Simulation summary

* ordered Sn0.5Si0.5O2 (P21, monoclinic): PBEsol minimum distance from Si to its nearest neighbors 1.624 Å, longest Si bond length in the first coordination shell 1.644 Å
* beta-SiC, -3% biaxial strain in the (001) plane, other dimensions held: PBE lowest zone-center optical phonon frequency (negative if imaginary) 825.7 cm^-1
* RbKTa2O6 (Amm2): PBEsol atomic volume 13 Å3/atom
* Ge3C2S2 (P3), +1% biaxial strain in the (0001) plane: r2SCAN a 9.852 Å, length of lattice vector c 3.309 Å, density ρ 3.654 g/cm³, mean nearest-neighbor separation 1.974 Å, minimum distance from S to its nearest neighbors 2.211 Å, longest S bond length in the first coordination shell 2.350 Å
* TiMoGe2Si2 (C2, monoclinic), +2.4% biaxial strain in the (100) plane: PBEsol longest Ti bond length in the first coordination shell 3.342 Å, relative change in the (100) interplanar spacing -1.173 %
* Ni3Si (Pm-3m, cubic): PBE Fermi-surface average of v_F 1.618 10⁵ m/s, G_VRH 105.3 GPa, E_Hill 271.3 GPa, stiffness matrix element C11 314.8 GPa, stiffness matrix element C12 162.3 GPa, stiffness matrix element C44 130.8 GPa; vs experiment: Young's modulus = 139.3 GPa
* MgSnS2 (P4/nmm, tetragonal), at 2 GPa: rVV10 hole effective mass (harmonic mean over directions) 0.936 m_e
* hcp Cu, -2.4% biaxial strain in the (11-20) plane: WC near-Fermi-level density of states (DOS, window half-width ≈ 0.2 eV) 0.316 states/eV per atom, Fermi-surface average of v_F 9.715 10⁵ m/s, average in-plane stress (σ_xx + σ_yy)/2 (tensile > 0) -5.712 GPa
* ZrSSe, isolated sheet: PBE lowest zone-center optical phonon frequency (negative if imaginary) 104.6 cm^-1
* Si3C (P3m1, trigonal): vdW-DF-C09 formation energy per atom 0.3 eV atom⁻¹
* zinc blende GaSb (F-43m, cubic): PBE density ρ 5.294 g/cm³, mean nearest-neighbor separation 2.692 Å, a 6.217 Å, mean distance between the antimony site and the 4 closest atoms 2.692 Å; vs experiment: density = 5.614 g/cm³ (zincblende), a = 6.096 Å (zincblende, 298 K)
* Sn2Si4C5Ge (Cm, monoclinic): PBEsol atomic volume 14 Å3/atom
* Ga5PAs4 (I-4m2): MACE-MPA-0 (machine-learned potential) lowest zone-center optical phonon frequency (negative if imaginary) 61.06 cm^-1
* TiSiO4 (C2, monoclinic): PBE atomic volume 21 Å3/atom
* Y3Ge6N11 (P4bm, tetragonal), +1% biaxial strain in the (001) plane: PBEsol relative change in the (001) interplanar spacing -0.143 %
* PdSe (Fm-3m, cubic): r2SCAN stiffness matrix element C44 12.63 GPa, Poisson's ratio (Voigt–Reuss–Hill average) 0.385